According to transition-state theory on r2SCAN+rVV10, H2 adsorbed on a-Ta2O5 (4.7 OH nm⁻²) bearing Ru(chd)(CO)2* from Ru(chd)(CO)3 → Ru(chd)(CO)2* + CO (A = 1.27 nm² per cell) (remark: not checked against measurements; one patch of a glass that a learned potential made; the precursor's own reaction is doubtful; the slab has a lower form) has an Arrhenius E_des for intact molecular desorption at 250 °C of 0.01 eV, a log10 of the prefactor of molecular desorption in s⁻¹ at 250 °C of 12.7, a log10 of the molecular desorption rate constant in s⁻¹ at 150 °C of 12.6, a log10 of the molecular desorption rate constant in s⁻¹ at 250 °C of 12.6, a log10 of the molecular desorption rate constant in s⁻¹ at 350 °C of 12.6 and a log10 of the molecular desorption rate constant in s⁻¹ at 450 °C of 12.6.
At the transition-state theory on rev-vdW-DF2//r2SCAN+rVV10 level, bis(ethylcyclopentadienyl)ruthenium adsorbed on a full inhibitor layer of (dimethylamino)trimethylsilane (bound by SiMe3(NMe2) → SiC5H14N* + ½ H2; 2.2 per nm²), less one molecule per cell, on bare ruthenium(10-10) (A = 0.92 nm², P = 10 Pa) (remark: not checked against measurements; crowded by its periodic images; its electronic state is in doubt; r2SCAN+rVV10's magnetism here may be an artefact; with estimated vibrations) shows a log₁₀ of the equilibrium fractional surface coverage of the undissociated molecule at 250 °C, reactions excluded of -4.2.